DFT results

At the MACE-MPA-0 (machine-learned potential) level, La2Zn2AsSbO2 [P4mm] shows an elastic constant C44 of 25.41 GPa, a Poisson's ratio (Hill average) of 0.316, a longitudinal speed of sound in a polycrystal of 4.068 km/s, a transverse speed of sound in a polycrystal of 2.111 km/s and an elastic Debye temperature of 258.0 K.
At the PET-OMat-S (machine-learned potential) level, Ni3AgN [Pm-3m] (-1.5% biaxial strain in the (001) plane) shows a lowest optical phonon at the zone centre (negative if imaginary) of 128.1 cm⁻¹.
At the DSH level, MgHgSi2P4 [I-4] shows a computed band gap of 2.24 eV.
At the r2SCAN+rVV10 level, TiTeSe4 [C2/m] (remark: doubtful: the gap is so narrow that the bands may be crossed or inverted) shows a computed band gap of 0.07 eV.
According to HSE06, CoSb2-type IrN2 (+0.75% uniaxial strain along [100]) has a volume of 9.0 Å³/atom.
At the DD-RSH-CAM level, kutnahorite (CaMnC2O6) shows a net moment of 0.50 μB/atom.
According to HISS, TaPd2 intermetallic [Immm] has a computed band gap of 0.00 eV.
At the BLYP+D3 level, CdGa4Sb4Se [R3m] (remark: doubtful: it includes the strain energy of another functional's geometry) shows an energy of formation of -0.34 eV/atom.